According to RPBE, P diffusion along the (112̄1)[11̄00] symmetric tilt grain boundary in hcp Ru (remark: the same calculation in r2SCAN missed its lab check) has a migration energy of the P–vacancy pair on Ru sites along [11̄00] of 1.38 eV, a migration energy of the P–vacancy pair on Ru sites along [112̄6̄] of 1.44 eV, a P interstitial/interstitialcy migration energy, [11̄00] direction of 0.92 eV and a P interstitial/interstitialcy migration energy, [112̄6̄] direction of 1.05 eV.